DFT results

Calculations on Ni(dmap) adsorbed on Al/Ni-terminated NiAl(110) (dmap: 1-dimethylamino-2-propoxide) with rev-vdW-DF2 yield a Ni–N bond length in the adsorbate of 2.04 angstrom and a longest intra-adsorbate C-N bond length of 1.49 angstrom. Calculations on Ni(dmap) adsorbed on Ni-terminated δ-Ni2Si(100) (axes b < a < c) (dmap: 1-dimethylamino-2-propoxide) with rev-vdW-DF2 yield a Ni–N bond length in the adsorbate of 2.05 angstrom and a C–N bond length in the adsorbate of 1.49 angstrom. With rev-vdW-DF2, we obtain for Ni(CH3N(CH3)CHCH(CH3)O) adsorbed on Si-terminated NiSi2(111) a Ni–N bond length in the adsorbate of 2.07 angstrom and a longest intra-adsorbate C-N bond length of 1.52 angstrom.